Formula; Case; Functional; Remark; Energy of the slab's lowest unoccupied state relative to the vacuum level after reaction and removal of any gas-phase product [eV]
H/Si(100)-(2×1) with one H at each end of every dimer; reaction Si-H* + Al(OMe)3 → Si-Al(OMe)2* + MeOH (ligand exchange on a hydrogen-ended surface), lateral cell size 1.18 nm²; r²SCAN+rVV10; its k-points omit Γ, so the gap may be too wide; -3.42
amorphous SiO2 with 4.1 OH per nm²; "reaction (O)2Al(OiPr)* + H2O → (O)2Al(OH)* + iPrOH (co-reactant's ligand exchange; following O-H* + AlMe2(OiPr) → O-AlMe(OiPr)* + CH4 and then O-H* + O-AlMe(OiPr)* → (O)2Al(OiPr)* + CH4; the grafted Al is bonded to two O, one OH and one Si of the surface), 1.45 nm² cell"; HSE06-D3(BJ)//r²SCAN+rVV10; one patch of a glass that a learned potential made; -1.78